Calculated properties

formula, space group, method, remark, "energy of mixing ΔE_mix (reference states: CoPt₃Ni₄ and CoPt₃Cu₄, both in space group Imm2) [meV atom⁻¹]"
Co₂Pt₆Cu₅Ni₃, "C2, #5", EAM (force field), doubtful: the cell and its end members may not have kept one structure, 0.273